Q: What does LDA on r²SCAN+rVV10 geometries give for a vacancy of O at the 180° domain wall on (010) in polar orthorhombic (Pca21) Hf0.5Zr0.5O2 (with the tetragonal pattern reversed and the polar layers in register, which is locally Pbca, cations ordered in planes that alternate along c, charge +1, defect at (0.25, 0.25, 0.25) of the non-polar parent's cell, 4-fold O site, one defect per 53 Å² of wall) (remark: not checked against measurements; uncorrected for its images' field, which can attract the wall)?
A: The trapping energy of the defect at the domain wall, positive if attractive is -0.001 eV and the abs(ΔE) between the two domains is 0.022 eV.